| formula | system | method | remark | shortest bond from adsorbate Mo to surface Mo [Å] | minimum bond length from adsorbed-species carbon to surface molybdenum [Å] | minimum bond length from adsorbed-species oxygen to surface molybdenum [Å] | maximum C-C bond length within the adsorbate [Å] | longest molybdenum-oxygen bond length in the adsorbate [Å] | longest carbon-oxygen bond length in the adsorbate [Å] |
|---|---|---|---|---|---|---|---|---|---|
| MoO2(acac)2 adsorbed on Mo(110) precovered with 1.7 acac per nm² | 1.75 nm² cell, acac: acetylacetonate | rev-vdW-DF2 | the search may have missed a lower arrangement of the layer | 2.76 | 2.31 | 2.02 | 1.53 | 2.25 | 1.40 |